SrZnB2O5 [C2] by DFT-LDA => electron effective mass 0.50 m_0
Ti-Nb-W-Al compound TiNbWAl [P4mm], under 2.5 GPa pressure by HSE06 hybrid DFT => atomic volume 16 Å^3/atom
wurtzite-derived Zn2PN3 by DD-RSH-CAM => calculated smallest valence-to-conduction band gap at the same k-point 5.782 eV
Rb3WO3F3 [R3] by HSE06 hybrid DFT => mass per unit volume 4.641 g/cc, avg. NN distance rNN 2.184 Å, a 6.504 Å, length of lattice vector c 15.97 Å, average distance from the W site to its 3 nearest neighbors 1.768 Å
lithium monoboride (LiB) [P63/mmc] by GGA-PBEsol => E_form -0.1 eV per atom
cesium yttrium oxide CsYO2 [R-3m] by PET-MAD-S 1.6 (machine-learned potential) => B0 82 GPa
K2Ca2IBr5 [Amm2] by mBEEF => E_form -2.2 eV per atom
Ni-Ag-Zn compound Ni2AgZn [P4/mmm], under 6 GPa pressure by vdW-DF2 => DOS within ~0.2 eV of EF 0.385 states/eV per atom, average vF 4.804 10⁵ m/s
cinnabar mercuric telluride, shear strain of +2.4% between the [11-20] and [0001] directions by HSE06 hybrid DFT => avg. NN distance rNN 2.694 Å, d_min(Hg–first shell) 2.688 Å, distance from Hg to its farthest first-shell neighbor 2.708 Å
SnCGeSi5 [Pmm2] by GGA-PBEsol => DOS within ~0.2 eV of EF 0.087 states/eV per atom
Mg3Zn3Se5Te [P3m1] by PBEsol0+SOC => calculated bandgap 2.1 eV
Li3UO4 [I4/mmm], +1% uniaxial strain along [100] by HISS => maximum local spin moment 0.807 μ_B, elastic strain energy 0.659 meV per atom, uniaxial stress (tension positive) 1.989 GPa
cadmium zinc sulfide CdZn3S4 [Amm2], (001) in-plane biaxial strain of -0.8% by GGA-PBEsol => atomic volume 20 Å^3/atom
Tl2ICl [Pm] by optB88-vdW => atomic volume 36 Å^3/atom
V-Ni compound V3Ni2 [I4/mmm] by HSE06 hybrid DFT => calculated bandgap 0.0 eV
Ta2AlC MAX phase [P63/mmc], -1.2% biaxial strain in the (10-10) plane by HSE06 hybrid DFT => DOS within ~0.2 eV of EF 0.281 states/eV per atom, elastic strain energy 5.168 meV per atom, average in-plane normal stress (+ tensile, − compressive) -4.973 GPa